Calculated properties

When wurtzite ZnO with Li on 25% of the cation sites and Ga on 25% of the cation sites (stress-free, one quasi-random Zn24Li12Ga12O48 cell) is calculated with GGA-PBEsol (remark: not checked against measurements), the k_t² is 8.8 %. We ran r²SCAN on barium-doped Hf₀.₅Zr₀.₅O₂ in the polar Pca2_1 phase, Ba on 3.12% of cation sites with compensating V_O on 1.56% of O sites ((111) epitaxial film, 0% biaxial strain, alloy modeled by one Zr₁₆Hf₁₅BaO₆₃ SQS) (remark: not checked against measurements) and found that its lattice parameter a is 5.286 angstrom, its lattice parameter b is 5.057 angstrom and its c-axis lattice constant is 5.103 angstrom. We ran HSE06 ΔSCF on r2SCAN geometries on the C–Na complex (C_O–Naᵢ) in alpha-quartz silicon dioxide [P3₂21] (charge -1, atom: C with 3 Si at 1.75 to 1.76 Å, part of the defect) (remark: such values missed their lab check) and found that its C 1s core-level shift with respect to C_Si in the 0 charge state is -11.73 eV. When CH₂N on Al/Co-terminated CoAl(110) is calculated with r2SCAN+rVV10//rev-vdW-DF2 (remark: the same calculation in rev-vdW-DF2 missed its lab check; the slab's lower magnetic state isn't used), the energy of formation from CH₄(g), NH₃(g) and H₂(g) is 0.61 eV. We ran r²SCAN on lanthanum-doped ZrO₂, monoclinic P21/c polymorph, 12.5% cation-site substitution, 3.12% of O sites vacant as compensation (σ = 0, single SQS configuration, Zr₂₈La₄O₆₂) (remark: not checked against measurements) and found that its calculated band-gap energy (counting any defect levels) is 4.1 eV. We ran LAK on interstitial F in a TiN(001)/m-HfO₂(010)/TiN(001) stack (host: monoclinic HfO₂, distance from electrode surface plane: 9.2 Å at interface 1, defects per unit area: 9.4×10¹³ cm⁻²) (remark: one site in one model; the defect moves or rebonds away from this site) and found that its defect charge state with E_F aligned to the electrode Fermi level is -1 e, its Bader electrons gained by the electrode from the defect is -0.47 and its atoms-in-molecules (AIM) net charge on the fluorine atom is -0.81 e. When the gas-phase reaction NO → N + O is calculated with a collision-limit estimate on CCSD(T)//PBE0-D3(BJ) with Lindemann falloff (remark: not checked against measurements), the log10 of an upper bound on the rate constant in s⁻¹ at 300 °C, in 100 Pa of N₂ is -48.4. When an isolated pair of neutral K and Kr atoms (lowest electronic state found) is calculated with scalar-relativistic r2SCAN, the relative energy E_rel of the second-lowest vs. the lowest electronic configuration found at 1.3 Å is 0.56 eV. When the reaction Mg* + 2 Cl* + N2H4(g) → Mg vacancy + MgCl2(N2H4)(g) at a top Mg atom (originally bonded to 5 Cl) on (101̄4) surface of MgCl₂ (1.56 nm² surface cell) is calculated with ωB97M-V//r2SCAN+rVV10 (remark: not checked against measurements), the ΔE_overall per atom removed is 2.05 eV. When the gas-phase dissociative electron attachment e⁻ + GeMe3(NHMe) → GeMe2(NHMe)⁻ + CH3 is calculated with B2GP-PLYP-D3(BJ)//ωB97X-D3(BJ) (remark: not checked against measurements), the thermochemical threshold E_th(0 K) is 2.07 eV. When Na migration by the interstitial mechanism in InGaZnO4 [P2/m] (with its cations ordered, path: the lowest for long-range travel along one line, charge +1) is calculated with r²SCAN (remark: a rival form or path lies close; not checked against measurements), the diffusion barrier at -1.5% volume change under isotropic (hydrostatic) strain is 0.878 eV, the diffusion barrier at +1.5% volume change under isotropic (hydrostatic) strain is 0.692 eV, the migration energy at -2% biaxial strain in the (001) plane is 0.714 eV, the migration energy at +2% biaxial strain in the (001) plane is 0.929 eV, the migration energy at -1% strain under uniaxial stress along [100] is 0.822 eV and the migration energy at +1% strain under uniaxial stress along [100] is 0.740 eV. We ran r²SCAN on calcium-doped tetragonal ZrO₂ (space group P42/nmc) with Ca on 6.25% of its cation sites and compensating vacancies on 3.12% of its O sites (in-plane lattice fixed to the polar phase's (111) plane at +2% biaxial strain, most stable orientation of this phase, one Zr₃₀Ca₂O₆₂ special quasirandom structure) (remark: not checked against measurements; the tetragonal cell is distorted, and is tetragonal only on average) and found that its shortest edge length of the pseudo-cubic unit cell is 5.153 angstrom, its middle pseudocubic lattice parameter is 5.173 angstrom and its longest cell edge in the pseudocubic setting is 5.209 angstrom. When antipolar orthorhombic (Pbca) Hf0.5Zr0.5O2 with Te on 6.25% of the cation sites (stress-free, one quasi-random Hf15Zr15Te2O64 cell) is calculated with r2SCAN+rVV10, the mean Bader net atomic charge on tellurium is 2.48 e, the mean Bader net atomic charge on hafnium is 2.73 e, the mean Bader net atomic charge on zirconium is 2.69 e and the mean Bader net atomic charge on oxygen is -1.35 e. When a free-standing (110) slab of tetragonal (P42/nmc) ZrO₂ with 8 cation layers (3.6 × 3.6 × 5.2 Å cell setting, bare surfaces, lateral lattice parameters relaxed, areas from the unrelaxed slab) is calculated with r2SCAN+rVV10 (remark: not checked against measurements), the surface energy σ (mean of both faces) is 1.9 J m-2, the ΔE vs. bulk monoclinic (P21/c) is 460.6 meV per cation, the energy of the parent bulk crystal relative to the bulk monoclinic (P21/c) phase is 60.9 meV per cation and the magnitude of the vacuum potential step across the slab is 0.01 eV. When the gas-phase ion-pair formation e⁻ + Ir(CO)(PMe3) → Ir(PMe3)⁻ + CO⁺ + e⁻ is calculated with ωB97M-V//ωB97X-D3(BJ) (remark: not checked against measurements; includes a large, rough spin-orbit shift; a ground state's spin is unsure), the thermochemical threshold E_th(0 K) is 16.62 eV. We ran r2SCAN+rVV10 on rescaled r2SCAN geometries on an interstitial F atom (Fᵢ) in titanium monosilicide (TiSi) [Pnma] (1 bar F₂ atmosphere, in the absence of compound formation) (remark: not checked against measurements; beyond the dilute limit, so only a formal value) and found that its log10 of the fluorine solubility (atoms per host atom) at 100 °C is 3.7, its log10 of the fluorine solubility (atoms per host atom) at 400 °C is -0.1 and its log10 of the fluorine solubility (atoms per host atom) at 800 °C is -1.7. We ran r2SCAN-D4//PBE0-D3(BJ) on the gas-phase reaction Mg(Me-amd)2 + H2O → Mg(OH)(Me-amd) + HMe-amd (Me-amd: N,N'-dimethylacetamidinato) (remark: not checked against measurements) and found that its reaction enthalpy change, ΔH_rxn (298 K) is 51.1 kJ mol⁻¹. We ran one-shot HSE06 on r2SCAN+rVV10 orbitals and geometries on a free-standing (100) film of 6 cation layers cut from body-centred tetragonal (P42/mnm) GaN (Miller indices referred to a 5.5 × 5.5 × 3.2 Å cell, 2×1 surface cell, 2 H₂O adsorbed per 35 Å² cell on each surface) (remark: not checked against measurements; sensitive to the arrangement of H) and found that its ionization energy shift with respect to the bare film (referenced to the bulk band edge, average of both faces) is -1.31 eV. When the gas-phase reaction HfBr2 → HfBr + Br is calculated with a collision-limit estimate on ωB97M-V//PBE0-D3(BJ) (remark: not checked against measurements; spin-contaminated; spin-orbit coupling is treated only roughly), the log10 of an upper bound on the high-pressure rate constant in s⁻¹ at 200 °C is -32.8, the log10 of an upper bound on the high-pressure rate constant in s⁻¹ at 300 °C is -24.2 and the log10 of an upper bound on the high-pressure rate constant in s⁻¹ at 400 °C is -18.2. When an In atom (bonded to 6 O; 2.73 Å from the defect) at interstitial H (charge +1; as a hydroxyl; nearest metals In at 2.7 Å, In at 2.7 Å, In at 2.7 Å, Ga at 3.0 Å and In at 3.3 Å) in amorphous In-Ga oxide (In:Ga = 1:1) is calculated with r²SCAN (remark: such values missed their lab check, which had only other elements; a learned potential made the glass), the QCC C_Q for In-115 is 146 MHz and the asymmetry parameter η of the electric field gradient tensor is 0.48. When an unsupported 8-cation-layer (011) slab cleaved from ferroelectric o-Hf₀.₅Zr₀.₅O₂ (Pca21) (P ∥ c, alt. Hf/Zr planes, F⁻ ads. on (+) face, H⁺ ads. on (−) face, 1 each per 37 Å²) is calculated with PBEsol on r2SCAN+rVV10 geometries (remark: not checked against measurements; rough, as the bare film leaves this phase), the adsorption energy ΔE_ads of HF on the bare slab, normalized per pair of surface charges added (negative if stabilizing) is -1.440 eV. We ran GGA-PBEsol on a supported Rh_5 cluster on bare MgO(100) (non-reacted adsorption configuration) (remark: the same calculation in r2SCAN+rVV10 missed its lab check; the flat form isn't level) and found that its energy of the heaped or upright form less the flat-lying form is -1.85 eV. When an N atom (bonded to 2 H and C, and to Al of the surface) of intact adsorbed aniline on bare, unpassivated (0001) surface of the α polymorph of Al₂O₃ (0.73 nm⁻² coverage) is calculated with PBEsol ΔSCF on r2SCAN+rVV10 geometries (remark: not checked against measurements), the ΔBE(N 1s) vs. N bonded to 2 H and C in C6H5NH2(g) is 1.64 eV. We ran RPBE on Mg_4 cluster on the bare TiN(111) surface with Ti as the outermost layer (most stable configuration found, no reaction with the surface) (remark: the same calculation in r2SCAN+rVV10 missed its lab check; the slab's magnetism may be an artefact) and found that its energy per atom relative to the bulk metal is -0.40 eV, its mean adsorption energy per atom relative to free atoms (positive = exothermic) is 1.73 eV and its binding energy relative to separate adsorbed clusters of 2 and 2 atoms (positive if bound) is 0.30 eV. We ran LC-ωPBE-D3(BJ)/SMD//B3LYP-D4 on Si–N bond cleavage in the silicon nitride cluster model Si(NH₂)₃-NHSiH₃ by two HF molecules in aqueous solution (3 more waters included explicitly, 1 mol dm⁻³ etchant with its components already associated, proceeds associatively) (remark: this method missed its lab check) and found that its ΔG of the reactant complex vs. separated reactants (25 °C) is -13.1 kJ mol⁻¹, its free energy of the Si–F bond-forming transition state TS1 relative to the isolated reactants at 25 °C is 5.8 kJ mol⁻¹, its ΔG of the first intermediate (adduct) vs. separated reactants at 25 °C is -53.5 kJ mol⁻¹, its free energy of the second transition state (2 hydrogen transfers) with respect to the isolated reactants at 25 °C is -49.1 kJ mol⁻¹, its Gibbs energy ΔG of the 2nd intermediate (addition complex) relative to the infinitely separated reactants at 25 °C is -82.0 kJ mol⁻¹ and its relative Gibbs energy of the third transition state (Si-F bond formation, 25 °C, separated reactants = 0) is -56.9 kJ mol⁻¹. When a free-standing HfO₂ slab (parent phase: monoclinic P21/c, orientation: (001), cation layers: 6) (2×1 cell, bare, doped with 2 Al for Hf and 1 O vacancy per 53 Å² cell, dopants in the outermost cation layer) is calculated with one-shot HSE06 on r2SCAN+rVV10 orbitals and geometries (remark: not checked against measurements), the energy of solution with corundum consumed and monoclinic HfO₂ released is 0.174 eV per Al. When gaseous MoO(OH)⁺ (triplet, cation of: hydroxooxomolybdenum) is calculated with ωB97X-D3(BJ), the shortest central atom–ligand distance d(Mo–O) is 1.622 angstrom, the longest center-to-ligand Mo–O distance is 1.837 angstrom and the O–Mo–O angle is 133 °. We ran transition-state theory on r2SCAN+rVV10 on the reaction Ru(EtCp)2 → C14H17Ru* + H* (by C-H scission; Ru(EtCp)2 = bis(ethylcyclopentadienyl)ruthenium) at a full inhibitor layer of methanesulfonic acid (bound by MeSO3H → CH3SO3* + ½ H2; 5.7 per nm²), less one molecule per cell, on bare (0001) face of ruthenium (1.57 nm² supercell, gas pressure 10 Pa) (remark: not checked against measurements; with estimated vibrations) and found that its activation energy of the reaction from the adsorbed state, from the local Arrhenius slope at 250 °C is 1.16 eV, its log10 A (s⁻¹), reaction from the adsorbed state, 250 °C is 12.8, its lg(k/s⁻¹) for the reaction starting from the adsorbed state, 250 °C is 1.6 and its log10 of the reactive sticking coefficient at 250 °C is -9.5. When a Cl atom (bonded to 3 Mo of the surface) of adsorbed atomic Cl on adsorbate-free Mo (110) facet (0.89 nm⁻² coverage) is calculated with r2SCAN ΔSCF on r2SCAN+rVV10 geometries, the Cl 2p3/2 BE (vs. E_F, one-point calibration to experiment) is 199.36 eV. When RuNbP [Pnma] (r2SCAN-relaxed structure, b < a < c) is calculated with GGA-PBEsol, the ballistic-limit conductance per cross-sectional area, current crossing the (001) plane is 0.142 ×10¹⁵ S/m², the ballistic-limit conductance per cross-sectional area, current crossing the (100) plane is 0.199 ×10¹⁵ S/m², the ballistic-limit conductance per cross-sectional area, current crossing the (010) plane is 0.220 ×10¹⁵ S/m², the ballistic-limit conductance per cross-sectional area, current crossing the (110) plane is 0.223 ×10¹⁵ S/m², the ballistic-limit conductance per cross-sectional area, current crossing the (101) plane is 0.178 ×10¹⁵ S/m² and the ballistic-limit conductance per cross-sectional area, current crossing the (011) plane is 0.211 ×10¹⁵ S/m². We ran rev-vdW-DF2 on SiH adsorbed on Rh(111) precovered with 7.0 SiCl per nm² (1.01 nm² cell) and found that its closest Si(ads)–Rh(surf) contact is 2.28 angstrom and its intra-adsorbate Si–H bond length is 1.50 angstrom. When a two-atom system of uncharged K and Ge in free space (state: lowest found, energy reference: free atoms) is calculated with scalar-relativistic CCSD(T) (remark: not checked against measurements), the interatomic potential energy U(r) at r = 1.1 Å is 71.54 eV, the interatomic potential energy U(r) at r = 1.2 Å is 48.21 eV, the interatomic potential energy U(r) at r = 1.3 Å is 32.67 eV, the interatomic potential energy U(r) at r = 1.4 Å is 22.38 eV, the interatomic potential energy U(r) at r = 1.5 Å is 15.53 eV and the interatomic potential energy U(r) at r = 1.6 Å is 10.92 eV.